First-principles data

the aqueous cleavage of the Si-O bond of Si(OH)3-OC2H5 (a cluster model of deposited SiO2) by HF with H3O⁺, 3 further explicit waters, etchant at 1 mol/L, its parts already together, an alternative to the lowest path found, associative path
functional: ωB97M-V/C-PCM//B3LYP-D4
remark: this method missed its lab check
overall free-energy barrier ΔG‡ (25 °C, largest climb from the reactants or any earlier minimum): 71.1 kJ/mol

cubic NiSi₂ (Fm3̄m, cubic), one excess Al atom, kick-out configuration on an Si site
functional: DFT-r2SCAN
remark: the real crystal may never be dilute in its defects
displacement of the Al atom from the nearest ideal Si lattice site: 0.16 Å

cubic RuSi (Pm3̄m, cubic), Ru-site Ag
functional: DFT-r2SCAN
remark: not checked against measurements; may not be converged with the cell's size
Ag impurity formation energy, referenced to bulk Ag and bulk Ru: 4.22 eV

ZrSiO4 (I41/amd), N on O's site next to Y on Zr's site, charge 0, spin 1, about Cs symmetry, nucleus: O with 1 Si at 1.58 Å, 1 Zr at 2.16 Å and 1 Y at 2.38 Å, 2.61 Å from the atom with the most spin
functional: DFT-HSE06
principal component of A(¹⁷O) with the smallest absolute value: 1.25 MHz
oxygen-17 hyperfine interaction tensor eigenvalue with the middle absolute value: -1.50 MHz
¹⁷O principal hyperfine coupling constant (largest in magnitude): -8.76 MHz
A_iso^core(¹⁷O): 3.21 MHz

the reaction Ru(Me-amd)2(CO)2* → Ru(Me-amd)(CO)2* + Me-amd* on Ru(10-15) precovered with 5.9 Al per nm², 1.69 nm² cell, Me-amd: N,N'-dimethylacetamidinate
functional: harmonic transition-state theory on rev-vdW-DF2
remark: this method missed its lab check on clean surfaces' barriers; DFT didn't follow the whole path; may be too fast, as any rise to the separated fragments isn't counted
log10(kf/s⁻¹) at 200 °C: 12.5
log10(kf/s⁻¹) at 300 °C: 12.6
log10(kf/s⁻¹) at 400 °C: 12.7
common logarithm of the reaction probability per molecule striking the surface from the gas at 300 °C: 0.0

non-crystalline In–Ga–Zn oxide with [In]:[Ga]:[Zn] = 1:1:2, O atom (bonded to 1 In and 3 Zn; 3.03 Å from the defect) at an O vacancy holding two H (charge 0; as two H on metals; the missing O was bonded to 1 In, 1 Ga and 2 Zn; nearest metals In at 2.1 Å, Zn at 2.1 Å, Zn at 2.1 Å, Ga at 2.5 Å and Zn at 3.4 Å)
functional: DFT-r2SCAN
remark: not checked against measurements; a learned potential made the glass; with the core hole its sign may differ
initial-state oxygen 1s core-electron binding energy minus its mean value in the film without defects: -0.27 eV
ΔEB(O 1s, initial state) with respect to the same site in the defect-free cell: 0.01 eV

O interstitial close to the Si(001)/Al₂O₃ interface, 0.7 Å into the Si from interface 2, the lower (001) face of Si against Al2O3, bonded to 2 Si at charge 0, Fermi level at the VBM of Si, against O2 molecules
functional: DFT-HSE06
remark: one site in one model; not checked against measurements
formation energy, charge state 0: -3.83 eV

AlN in the wurtzite structure with 25% Mg and 25% Hf cation substitution in the form of all-dopant cation columns along the c direction, variable-cell relaxation to zero stress, Al₂₄Mg₁₂Hf₁₂N₄₈ supercell
functional: r2SCAN+rVV10
effective coordination number of Al: 4.0
mean bond distance of Al to its bonded neighbours: 1.902 Å
effective coordination number of Mg: 3.9
mean bond distance of Mg to its bonded neighbours: 2.081 Å
effective coordination number of Hf: 4.2
mean bond distance of Hf to its bonded neighbours: 2.075 Å

amorphous InGaZnO₄ with a low mass density of 4.75 g cm⁻³, O atom (bonded to 3 Ga; 2.75 Å from the defect) at an O vacancy (charge 0; the missing O was bonded to 2 In and 1 Ga; nearest metals In at 1.5 Å, Ga at 1.7 Å, Zn at 2.5 Å, In at 2.7 Å and Ga at 3.0 Å)
functional: DFT-r2SCAN
remark: not checked against measurements; a learned potential made the glass; includes a lasting rearrangement of the glass; with the core hole its sign may differ
initial-state oxygen 1s core-electron binding energy minus its mean value in the film without defects: 0.68 eV
ΔEB(O 1s, initial state) with respect to the same site in the defect-free cell: -0.07 eV

amorphous indium-zinc oxide (2:1 In:Zn), O atom (bonded to 2 In and 1 Zn; to 2 In and 2 Zn without the defect; 2.65 Å from the defect) at interstitial H (charge +1; as a hydroxyl; nearest metals Zn at 2.5 Å, In at 2.6 Å, In at 2.7 Å, In at 3.1 Å and Zn at 3.1 Å)
functional: HSE06 on r2SCAN geometries
remark: such values missed their lab check; a learned potential made the glass; includes a lasting rearrangement of the glass
electric quadrupole coupling constant C_Q of the O-17 nucleus: 6.21 MHz

hexagonal La₂O₃ (P3̄m1, trigonal), La-site Ge, total magnetic moment 1 μB for q = 0 and 0 μB for q = -1, metastable configuration at q = 0
functional: HISS
remark: one charge is never the lowest (negative U); such values missed their lab check
vertical PL energy, conduction band electron captured by the defect at q = 0: 1.47 eV
optical ionization energy (vertical) for electron detrapping from charge -1: 4.30 eV

gas-phase reaction between Si(OCH₃)₄ and atomic O yielding Si(OCH₂)(OCH₃)₃ and OH by abstraction
functional: ωB97X-D3(BJ)
entropy change from separated reactants to the triplet-path TS at 298 K and 1 bar: -115.5 J/(mol K)
zero-point vibrational energy (ZPVE) contribution to the enthalpy of activation from the isolated reactants on the triplet surface: -12.7 kJ/mol

protolysis reaction Al(CH₃)₂Cl(g) + HN(CH₃)₂(g) → Al(N(CH₃)₂)(CH₃)Cl(g) + CH₄(g)
functional: transition-state theory with Eckart tunneling on PBE0-D3(BJ)//ωB97X-D3(BJ)
remark: the same calculation in ωB97M-V missed its lab check on rates
log₁₀ of the second-order rate constant (cm³ molecule⁻¹ s⁻¹) in the infinite-pressure limit at 100 °C: -14.9
log₁₀ of the second-order rate constant (cm³ molecule⁻¹ s⁻¹) in the infinite-pressure limit at 200 °C: -14.8
log₁₀ of the second-order rate constant (cm³ molecule⁻¹ s⁻¹) in the infinite-pressure limit at 300 °C: -14.7
log₁₀ of the second-order rate constant (cm³ molecule⁻¹ s⁻¹) in the infinite-pressure limit at 400 °C: -14.6

bare β-Ga2O3(010), surface Ga atom (bonded to 5 O; 1.7 Å below the adsorbate-free surface's top heavy atom) beside reacted AlEt3 (split into C4H10Al (on Ga and O) and C2H5 (on Ga)), coverage 0.73 per nm²
functional: HSE06 ΔSCF on r2SCAN+rVV10 geometries
remark: its lab check passed, but had no case like this; the surface is metastable, as it has a lower form; other products may be lower
Ga 2p3/2 core-level shift with respect to the substrate line: 0.45 eV

amorphous gallium-zinc oxide (1:5 Ga:Zn), Ga atom (bonded to 4 O; 3.96 Å from the defect) at interstitial H (charge +1; as a hydroxyl; nearest metals Zn at 2.5 Å, Zn at 2.5 Å, Zn at 2.6 Å, Zn at 2.8 Å and Zn at 2.9 Å)
functional: HSE06 on r2SCAN geometries
remark: such values missed their lab check; a learned potential made the glass; includes a lasting rearrangement of the glass
gallium-71 quadrupolar coupling C_Q: 19.1 MHz

H–Si(100)(2×1) with one Si–H bond per dimer atom, band of the rock of CH3 bonded to N (the 2nd highest in wavenumber of 3 such; one mode per cell) at the reacting site after the step Si-H* + Mo(NtBu)2(NMe2)2 → Si-Mo(NtBu)2(NMe2)* + HNMe2, 1.2 nm² supercell
functional: rev-vdW-DF2
remark: not checked against measurements; the product may have lower forms
IR intensity per cell with the field normal to the surface: 0.2 km/mol

a-HfO₂ on a-InGaZn₄O₇, Ga atom (bonded to 3 O at 1.82 to 1.96 Å and 1 Zn at 2.40 Å; 2.0 Å from the defect's centre; 2.6 Å into the amorphous InGaZn4O7 from the interface) at an O vacancy (charge 0; 2.0 Å into the amorphous InGaZn4O7 from the interface) in a stack
functional: PBEsol ΔSCF on HSE06 geometries
remark: atoms' shifts narrowly missed their lab check; one small model of the interface; includes a wider rearrangement of the stack; atoms move off their sites
Ga 2p chemical shift relative to the same atom in the absence of the defect: -0.39 eV
initial-state part of the defect-induced Ga 2p BE shift (same atom, with vs. without the defect): 0.12 eV
Ga 2p chemical shift due to final-state effects, relative to the same atom in the defect-free system: -0.51 eV

amorphous indium-gallium oxide (1:5 In:Ga), O atom (bonded to 3 Ga; 2.82 Å from the defect) at an O vacancy holding one H (charge -1; as H on metal; the missing O was bonded to 3 Ga; nearest metals Ga at 1.9 Å, Ga at 2.1 Å, Ga at 2.2 Å, Ga at 3.2 Å and Ga at 3.3 Å)
functional: DFT-r2SCAN
remark: such values missed their lab check; a learned potential made the glass; metals trap two of the electrons, and in HSE06 such forms are almost never as stable as charge +1
electric quadrupole coupling constant C_Q of the O-17 nucleus: 4.83 MHz
electric field gradient asymmetry parameter: 0.71

CdS:Cl (wurtzite, P63mc) with Cl_S on 6.25% of the S sublattice, 1.2×10²¹ cm⁻³, ordered neutral dopants, r2SCAN+rVV10 lattice parameters of the pristine host, spin-orbit coupling neglected
functional: TASK on r2SCAN geometries
remark: the same calculation in HSE06 missed its lab check
εF − εv: 3.795 eV
blue shift of the absorption edge: 1.119 eV
electron conductivity effective mass: 0.535 m_e
bare plasma frequency ωp: 1.79 eV

2H-MoTe2 (P63/mmc), K on Mo's site
functional: r2SCAN+rVV10
nearest-neighbour distance dNN of K (neighbour: Te), charge +1: 2.98 Å
displacement of K from the lattice site in charge state +1: 0.33 Å
nearest-neighbour distance dNN of K (neighbour: Te), charge 0: 2.98 Å
displacement of K from the lattice site in charge state 0: 0.34 Å
nearest-neighbour distance dNN of K (neighbour: Te), charge -1: 3.00 Å
displacement of K from the lattice site in charge state -1: 0.17 Å

wurtzite ZnO (P63mc), As on Zn's site, net spin 1 μB at charge +2 and 0 μB at charge +1
functional: DD-r2SCAN
remark: one charge is never the lowest (negative U)
mass-weighted atomic displacement between the relaxed +2 and +1 charge states: 7.32 amu^½ Å
ΔR_max between charge states +2 and +1: 1.20 Å

4H-SiC, complex formed by Si-site Ti and a Si-on-C antisite, 4H polytype, charge +1, spin 1/2, on the quasi-cubic site of C and the quasi-cubic site of Si, about C3v symmetry, nucleus: Si with 4 C at 1.84 to 1.98 Å and 1 Ti at 2.57 Å, 4.62 Å from the atom with the most spin, mean of 3 alike
functional: PBEsol on HSE06 geometries
net spin within the atom's Voronoi cell: 0.015 electrons

amorphous HfO₂ with a surface fluorine density of 6.7 nm⁻², S atom (bonded to 2 H, and to Hf of the surface) of intact adsorbed H2S, 0.84 nm⁻² coverage
functional: r2SCAN+rVV10
remark: one small patch, and a learned potential made the glass; the surface is metastable, as it has a lower form
minimum bond distance r_min(S–H): 1.34 Å
max. S-H bond distance: 1.35 Å
adsorbate–surface S–Hf bond length: 2.80 Å
vertical distance above the highest heavy atom of the adsorbate-free surface: 0.0 Å

hexagonal Hf (P6₃/mmc, hexagonal), Ga diffusion via vacancies, occupying the Hf lattice site, associated with a missing Hf atom
functional: DFT-r2SCAN
Ga magnetic moment in the lowest-energy configuration: 0 μB
relaxation volume in the lowest-energy state: -16.1 Å^3
minimum Ga-Hf distance in the ground state: 3.03 Å